{"compound": "loss of one F atom from adsorbed Al(C2H5)2F to the Al/Co-terminated CoAl(110) surface, leaving Al(C2H5)2* and F*", "method": "rev-vdW-DF2", "remark": "this method missed its lab check; further bonds break past the saddle", "activation barrier from the adsorbed reactant [eV]": 0.66, "energy of the transition state relative to the gas-phase reactant [eV]": -1.15}
{"compound": "splitting of adsorbed C2 into 2 adsorbed carbon atoms on the (10-11) surface of ruthenium", "method": "r²SCAN+rVV10//rev-vdW-DF2", "remark": "the same calculation in rev-vdW-DF2 missed its lab check", "activation barrier from the adsorbed reactant [eV]": 0.56}
{"compound": "loss of one Cl atom from adsorbed CH3Cl to the surface, forming CH3* and Cl*, on Si-terminated NiSi2(111)", "method": "r²SCAN+rVV10//rev-vdW-DF2", "remark": "the same calculation in rev-vdW-DF2 missed its lab check", "activation barrier from the adsorbed reactant [eV]": 0.86, "energy of the transition state relative to the gas-phase reactant [eV]": 0.60}
{"compound": "reaction TaCp(CO)4* → Ta(CO)4* + (Cp)* on Al-terminated Al3Ta(110)", "method": "rev-vdW-DF2", "remark": "this method missed its lab check", "activation barrier from the adsorbed reactant [eV]": 0.75, "energy of the transition state relative to the gas-phase reactant [eV]": -0.10}
{"compound": "CCHCHC(O)CHC* → CCHC(O)CHCC* + H* on Mo(110)", "method": "optB88-vdW//rev-vdW-DF2", "remark": "the same calculation in rev-vdW-DF2 missed its lab check", "activation barrier from the adsorbed reactant [eV]": 0.93}
{"compound": "reaction star-C4* → CCC* + C* on Si-terminated MnP-type RhSi(011) (axes b < a < c)", "system": "star-C4: three bare carbon atoms around a fourth", "method": "rev-vdW-DF2", "remark": "this method missed its lab check", "activation barrier from the adsorbed reactant [eV]": 1.00}
{"compound": "SiI3CH3* → CH3* + SiI3* on Si-terminated tetragonal MoSi2(112)", "method": "rev-vdW-DF2", "remark": "this method missed its lab check; the surface itself rearranges; only an estimate, as no saddle converged; further bonds break past the saddle", "activation barrier from the adsorbed reactant [eV]": 0.24, "energy of the transition state relative to the gas-phase reactant [eV]": -0.54}
{"compound": "dissociation of adsorbed AlH2(N(CH3)3) into adsorbed AlH(N(CH3)3) and an adsorbed H atom on the (111) surface of Cu", "method": "r²SCAN+rVV10//rev-vdW-DF2", "remark": "the same calculation in rev-vdW-DF2 missed its lab check", "activation barrier from the adsorbed reactant [eV]": 0.12}
{"compound": "the reaction CH3CCH2* → CH2CCH2* + H* on Co(0001)", "method": "RPBE//rev-vdW-DF2", "activation barrier from the adsorbed reactant [eV]": 0.71}
{"compound": "splitting of surface-bound SiBrI into surface-bound SiBr and one iodine adatom on the silicon/titanium-terminated (131) face of C54 TiSi2 (a-axis shortest, c-axis longest)", "method": "optB88-vdW//rev-vdW-DF2", "remark": "the same calculation in rev-vdW-DF2 missed its lab check; a bond is so stretched that an adsorbate may be little more than its pieces; a lower path, on which other bonds change too, may exist; the barrier may be far too high, as the path may not begin at the reactant's lowest pose; the path may not begin at the reactant's pose", "activation barrier from the adsorbed reactant [eV]": 1.04}
{"compound": "Ni(CH2CHCH2)2* → Ni(CH2CHCH2)* + CH2CHCH2* on Ni-terminated δ-Ni2Si(100) (lattice parameters b < a < c)", "method": "rev-vdW-DF2", "remark": "this method missed its lab check", "activation barrier from the adsorbed reactant [eV]": 0.16, "energy of the transition state relative to the gas-phase reactant [eV]": -2.71}
{"compound": "NH3* dissociation to NH2* + H* on Si-terminated IrSi(011) (cell axes ordered b < a < c)", "method": "rev-vdW-DF2", "remark": "this method missed its lab check", "activation barrier from the adsorbed reactant [eV]": 0.73, "energy of the transition state relative to the gas-phase reactant [eV]": -0.53}
{"compound": "CH3OH(ads) → CH3(ads) + OH(ads) on NiSi(010) (Ni–Si termination, axis order b < a < c)", "method": "r²SCAN+rVV10//rev-vdW-DF2", "remark": "the same calculation in rev-vdW-DF2 missed its lab check", "activation barrier from the adsorbed reactant [eV]": 1.08, "energy of the transition state relative to the gas-phase reactant [eV]": 0.03}
{"compound": "the reaction PH3* → PH2* + H* on Ir(111)", "method": "r²SCAN+rVV10//rev-vdW-DF2", "remark": "the same calculation in rev-vdW-DF2 missed its lab check; the saddle is mainly another motion than the bond's breaking", "activation barrier from the adsorbed reactant [eV]": 0.26, "energy of the transition state relative to the gas-phase reactant [eV]": -1.94}
{"compound": "reaction Al(CH3CH(CH2)CH3)Cl* → AlCl* + CH3CH(CH2)CH3* on Al-terminated θ-CuAl2(001)", "method": "rev-vdW-DF2", "remark": "this method missed its lab check", "activation barrier from the adsorbed reactant [eV]": 0.63}
{"compound": "reaction MeCpH* → (MeCp)* + H* on Rh(111)", "system": "MeCpH: 1-methylcyclopentadiene", "method": "r²SCAN+rVV10//rev-vdW-DF2", "remark": "the same calculation in rev-vdW-DF2 missed its lab check; the slab's lower magnetic state isn't used", "activation barrier from the adsorbed reactant [eV]": 0.28, "energy of the transition state relative to the gas-phase reactant [eV]": -2.49}